DFT results

- orthorhombic CuSrO₂, Zr-on-Cu substitution, 1 of 8 replaced: BEEF-vdW (remark: doubtful: it includes the strain energy of another functional's geometry) substitution energy -5.16 eV
- A15-type V₃Ge, Re-on-Ge substitution, 1 of 8 replaced: MACE-MPA-0 (machine-learned potential) substitution energy 0.49 eV
- InCo₂MnN in P2/m, Bi-on-In substitution, 1 of 6 replaced: HSE06 hybrid DFT (remark: not the ground state) largest atomic spin magnetic moment 3.486 μB
- Nb₂ZrHfN₄ in C2/m, F-on-N substitution (next to 2 Hf, 3 Nb and 1 Zr), 4.17% F doping: HSE06 hybrid DFT mean density of states in a window of roughly ±0.4 eV centred on E_F 0.205 states/eV per atom
- GaFe₆Ge in Fm3̄m: PBEsol+SOC magnetic moment 1.68 μ_B/atom
- CaLa2InO in P2/m: HSE06 hybrid DFT mean density of states in a window of roughly ±0.4 eV centred on E_F 0.418 states/eV per atom
- Tl₃Ho in Pm3̄m: r2SCAN meta-GGA magnetic moment 0.97 μ_B/atom
- Co2Ag3Al3 in Cm: PBEsol+DMFT largest long-lived d-shell local moment in the paramagnetic state 0.802 μB, maximum instantaneous local moment of a d shell 1.556 μB, mass enhancement m*/m 1.977
- AgPd₂Sc in P4/mmm, Cd-on-Ag substitution, 1 of 8 replaced: r2SCAN meta-GGA lattice parameter a 4.154 Å, c 3.795 Å, average of the 12 shortest interatomic distances from the doping site 2.875 Å, ΔV_atom/V_atom 0.841 %
- Sn₃TaS₆Se₂ in Pm, 2D sheet, 2 monolayers: r2SCAN meta-GGA (remark: doubtful) workfunction 5.42 eV
- Sc₄Sb₂PS in Cmmm: r2SCAN meta-GGA atomic volume 22.1 A^3/atom
- Sc2ZnO4 in R3m, F substituting for O (site 2 of 4), 1 in 16: HSE06 hybrid DFT calculated largest energy gap near the Fermi level 4.850 eV, calculated energy of the lowest unoccupied state relative to the highest occupied state 0.000 eV
- Hf₄ScN₄ in I4/m: OFR2 (remark: doubtful: it includes the strain energy of another functional's geometry) ΔE_f -1.84 eV/atom
- RbMo3Se3 in P63/m, (0001) surface, 4.5 Å film: HSE06 hybrid DFT electron affinity (EA) 3.94 eV
- Sn₂SrTe₃ in P3̄m1: HSE06 hybrid DFT calculated largest energy gap near the Fermi level 1.073 eV, calculated energy of the lowest unoccupied state relative to the highest occupied state 1.073 eV
- Pt₃MgO₈ in R3̄m, neutral interstitial Cu atom, 48 atoms/cell: r²SCAN+D3(BJ)-ATM calculated energy of the lowest unoccupied state relative to the highest occupied state 0.000 eV